Computed values

gaseous WCp (name: (cyclopentadienyl)tungsten) was studied in B2GP-PLYP-D3(BJ)//ωB97X-D3(BJ) (remark: not checked against measurements; a ground state's spin is unsure; a structure keeps a stray imaginary mode), where its vertical IP equals 6.10 eV and its EA_v equals 0.79 eV.
gaseous InMeBr (name: bromo(methyl)indium) was studied in PBE0-D3(BJ)//ωB97X-D3(BJ) (remark: not checked against measurements), where its vertical IP equals 7.81 eV, its first adiabatic ionization energy equals 6.83 eV, its EA_v equals 1.60 eV, its AEA equals 2.06 eV and its vertical detachment energy of the anion equals 2.30 eV.
Within PBE0-D3(BJ)//ωB97X-D3(BJ), gaseous ZnEt(SMe) (name: ethyl(methanethiolato)zinc) (remark: not checked against measurements) is found to have a vertical IP of 8.54 eV, a first adiabatic ionization energy of 8.34 eV, an AEA of 0.04 eV and a vertical detachment energy of the anion of 0.97 eV.
gaseous SiMe3(iBu) (name: isobutyltrimethylsilane) was studied in B2GP-PLYP-D3(BJ)//ωB97X-D3(BJ) (remark: not checked against measurements), where its vertical IP equals 9.73 eV and its first adiabatic ionization energy equals 8.70 eV.
Within r2SCAN-D4//ωB97X-D3(BJ), gaseous N2H2 (name: diazene) (remark: this method's mean absolute error is over its lab check's limit) is found to have a vertical IP of 9.99 eV.
Within B2GP-PLYP-D3(BJ)//ωB97X-D3(BJ), gaseous InOF (name: fluorooxoindium) (remark: not checked against measurements) is found to have a vertical IP of 10.20 eV, a first adiabatic ionization energy of 9.98 eV, an EA_v of 1.09 eV, an AEA of 1.73 eV and a vertical detachment energy of the anion of 3.05 eV.
Within r2SCAN-D4//ωB97X-D3(BJ), gaseous Rh(NH2)(chd) (name: amido(1,3-cyclohexadiene)rhodium) (remark: not checked against measurements) is found to have a vertical IP of 7.28 eV, a first adiabatic ionization energy of 7.01 eV, an AEA of 0.29 eV and a vertical detachment energy of the anion of 0.70 eV.
Within CCSD(T)//ωB97X-D3(BJ), gaseous Si(SiH3)F2 (name: difluoro(silyl)silicon) (remark: not checked against measurements) is found to have a vertical IP of 8.52 eV, an EA_v of 1.31 eV, an AEA of 1.96 eV and a vertical detachment energy of the anion of 2.51 eV.